When tetragonal CuZnBiS₄ (space group I4̄) (external pressure of 0.5 GPa) is calculated with r2SCAN, the unit-cell parameter a is 5.331 Å, the lattice parameter c is 11.05 Å, the density is 4.930 g cm⁻³, the mean nearest-neighbour distance is 2.318 Å and the average nearest-neighbor distance at the 4-coordinate Cu site is 2.271 Å.